Simulation summary

CuRhO2 (copper rhodium oxide) (P63/mmc, No. 194) by DD-r2SCANH with spin-orbit coupling → E_g^dir − E_g (DD-r2SCANH) 0.65 eV
Li2NbSbO6 (P-1) by DD-r2SCANH with spin-orbit coupling → E_g^dir − E_g (DD-r2SCANH) 0.25 eV
Zr2N2Se (P63/mmc, No. 194) by DD-r2SCANH with spin-orbit coupling → E_g^dir − E_g (DD-r2SCANH) 1.30 eV
KScTe2 (potassium scandium telluride) (R-3m, No. 166) by DD-r2SCANH with spin-orbit coupling → E_g^dir − E_g (DD-r2SCANH) 0.56 eV
TbAgSe2 (terbium silver selenide) (P212121, No. 19) by DD-r2SCANH (remark: 4f levels left out) → E_g^dir − E_g (DD-r2SCANH) 0.00 eV
TiO2 (Pnma) by DD-r2SCANH → E_g^dir − E_g (DD-r2SCANH) 0.00 eV
stibnite Sb2S3 (Pnma) by DD-r2SCANH with spin-orbit coupling → E_g^dir − E_g (DD-r2SCANH) 0.09 eV
LaAcO2Te (Cmmm, No. 65) by DD-r2SCANH with spin-orbit coupling → E_g^dir − E_g (DD-r2SCANH) 0.09 eV
SrCa2I6 (strontium calcium iodide) (P312, No. 149) by DD-r2SCANH with spin-orbit coupling → E_g^dir − E_g (DD-r2SCANH) 0.35 eV
LiScF4 (I41/a) by DD-r2SCANH → E_g^dir − E_g (DD-r2SCANH) 0.07 eV
CaSnO3 (calcium tin oxide) (R3c, No. 161) by DD-r2SCANH with spin-orbit coupling → E_g^dir − E_g (DD-r2SCANH) 0.16 eV
Cs2AgPS4 (C2) by DD-r2SCANH with spin-orbit coupling → E_g^dir − E_g (DD-r2SCANH) 0.14 eV
Na2Ca5I12 (sodium calcium iodide) (P-1, No. 2) by DD-r2SCANH with spin-orbit coupling → E_g^dir − E_g (DD-r2SCANH) 0.08 eV
BiAsO4 (I41/amd) by DD-r2SCANH with spin-orbit coupling → E_g^dir − E_g (DD-r2SCANH) 0.05 eV
Li2CN2 (R-3m, No. 166) by DD-r2SCANH → E_g^dir − E_g (DD-r2SCANH) 0.34 eV
CdZnGe2O6 (C2/c) by DD-r2SCANH with spin-orbit coupling → E_g^dir − E_g (DD-r2SCANH) 0.10 eV